Crystal	Symmetry	Theory	Result
monoclinic Ba1 Sr2 Te3	C2/c, monoclinic	LDA	reciprocal of the direction-averaged inverse hole effective mass 0.343 m_e
monoclinic Ca6 S3 Se1 Te2	C2, monoclinic	SOGGA11	reciprocal of the direction-averaged inverse hole effective mass 0.405 m_e; Hill shear modulus 28.19 GPa; polycrystalline Young's modulus (Hill) 69.50 GPa; highest phonon frequency at q = 0 for the cell used in the calculation 254.1 cm^-1; polycrystalline Poisson's ratio ν (Hill average) 0.233; longitudinal wave velocity of the polycrystalline aggregate 4.875 km/s